First-principles data

| formula | system | functional | remark | ⁷¹Ga quadrupolar coupling constant C_Q [MHz] |
|---|---|---|---|---|
| amorphous Ga-Zn oxide (Ga:Zn = 5:1) | Ga atom (bonded to 4 O; 3.12 Å from the defect) (the higher in coupling of 2 such) at an O vacancy holding one H (charge -1; as H on metal; the missing O was bonded to 2 Ga and 1 Zn; nearest metals Ga at 1.6 Å, Ga at 1.6 Å, Zn at 2.3 Å, Ga at 2.9 Å and Ga at 3.1 Å) | HSE06 on r2SCAN geometries | such values missed their lab check; a learned potential made the glass; metals trap two of the electrons | 15.2 |